Computed values

Q: What does WC+SOC give for tetragonal Al₂ScSn (P4/mmm)?
A: The density of electronic states g(E) within roughly 0.2 eV on either side of the Fermi level is 0.536 states/eV per atom.

Task: estimate the LDA result for hcp Ag (P63/mmc) (+2.25% shear strain between [11-20] and [0001]).
Answer: density of electronic states g(E) within roughly 0.2 eV on either side of the Fermi level 0.276 states/eV per atom, average electron speed at the Fermi level 13.41 10⁵ m/s, strain-induced change in total energy 0.348 meV/atom and σ_shear 0.575 GPa

Task: estimate the PBEsol result for orthorhombic CaLa₂PtAl₃Ge₂ (Amm2).
Answer: density of electronic states g(E) within roughly 0.2 eV on either side of the Fermi level 0.433 states/eV per atom, G_H 48.98 GPa, E_VRH 121.9 GPa, isotropic Poisson ratio (VRH) 0.244, aggregate compressional wave velocity V_P 4.751 km/s and transverse sound velocity v_t of the polycrystalline aggregate 2.764 km/s

Q: What does HSE06 give for orthorhombic Ti₃MoSi₂ (Cmmm)?
A: The density of electronic states g(E) within roughly 0.2 eV on either side of the Fermi level is 0.635 states/eV per atom.

Q: What does LDA (VWN) give for trigonal SrLuPt₂Ga₂ (P-3m1)?
A: The density of electronic states g(E) within roughly 0.2 eV on either side of the Fermi level is 0.528 states/eV per atom.

Q: What does HSE06 give for orthorhombic TaRuIrCo (Pmmm)?
A: The density of electronic states g(E) within roughly 0.2 eV on either side of the Fermi level is 0.465 states/eV per atom and the average electron speed at the Fermi level is 5.798 10⁵ m/s.

Task: estimate the GAM result for tetragonal Y₂Ag₃ (I4/mmm) (in the unit cell of Sc₂Ag₃).
Answer: density of electronic states g(E) within roughly 0.2 eV on either side of the Fermi level 0.784 states/eV per atom

Task: estimate the r2SCAN result for orthorhombic Hf₃TiC₂N₂ (Pmm2) (in the unit cell of Hf₃ZrC₂N₂).
Answer: density of electronic states g(E) within roughly 0.2 eV on either side of the Fermi level 0.228 states/eV per atom